wurtzite GaN co-doped with Mg (8.33% of cation sites) and Nb (4.17% of cation sites), cell and ions relaxed to zero stress, one Ga42Mg4Nb2N48 SQS cell, single ferroelectric domain by DFT (LDA) (remark: not checked against measurements) => C11 334 GPa, C12 134 GPa, C13 105 GPa, C33 355 GPa, C44 87 GPa